DFT results

Formula	System	Functional	Remark	Result
Si(111), with one H on each top Si atom	etch step (*Si)Si(OH)3 → *Si(OH) + Si(OH)2(g) (Si(OH)2 leaving), 1.15 nm² cell	HSE06-D3(BJ)//r²SCAN+rVV10	r2SCAN+rVV10 missed its lab check on barriers; a lower path may exist; the products lie above the transition state; the saddle covers only part of the step	activation barrier 1.96 eV; overall Ea (max. rise from any state to a later one, incl. desorption) 2.36 eV
otherwise clean Si(001) 2×1 surface with one Ge atom in the nearest equivalent outermost-layer site not bonded to the site	reaction H* + H* → H2(g) (recombinative desorption) at neighbouring atoms of two dimers in one row (Si-H and Si-H), 2.36 nm² supercell	rev-vdW-DF2//r²SCAN+rVV10	r2SCAN+rVV10 missed its lab check on barriers; a bare dimer is flat rather than buckled in some state	reaction barrier 2.01 eV; Eb,rev referenced to the adsorbed products 0.06 eV
bare copper(111)	reaction Si(nBu)(OH)3 → C4H11O3Si* + H* (by C-H scission; Si(nBu)(OH)3 = butyltrihydroxysilane), surface cell area 0.88 nm²	rev-vdW-DF2//r²SCAN+rVV10	r2SCAN+rVV10 missed its lab check on barriers; crowded by its periodic images	activation energy from the adsorbed state 1.52 eV; ΔE‡ relative to the separated reactants 0.70 eV
a-Si3N4 with 4.3 NH2/nm² and 4.3 NH/nm²	reaction N-H* + MoF6 → N-MoF5* + HF, surface cell area 1.16 nm²	optB88-vdW//r²SCAN+rVV10	r2SCAN+rVV10 missed its lab check on barriers; a lower path may exist; its edge-sharing tetrahedra may be unusually reactive; one patch of a glass that a learned potential made; the slab has a lower form	activation energy from the adsorbed state 0.62 eV; ΔE‡ relative to the separated reactants -0.52 eV